Calculated properties

According to HSE, Ba3Ce2C5O15F2 (001) in C2/m (F termination above Ba, from the bulk band edges) has an electron affinity of -0.1 eV. According to r2SCAN with HSE06 band edges, interstitial iron (Fe(i)) in hawleyite (cadmium(II) sulfide) (under the most favorable growth conditions for the defect) (remark: further charges may be stable) has a formation energy with Fermi level at valence band top (charge +3) of -1.48 eV, a formation energy with Fermi level at valence band top (charge +2) of -1.13 eV and a formation energy with Fermi level at valence band top (charge +1) of 0.36 eV. At the r2SCAN+rVV10 with HSE06 band edges level, Li on Hg's site in Ag2HgGeTe2S2 in C2 shows a transition level above valence band (0/-1) of 0.04 eV and a transition level below conduction band (0/-1) of 0.82 eV. At the r2SCAN+rVV10 level, C13H14Cl2N2Zn (100) in P21/m (Cl (out of C2Cl) termination above Cl, ZnH2, 2 H, C2H2, N2H2, 2 C (out of C2Cl) and 2 H) shows a computed gap at face of 3.05 eV.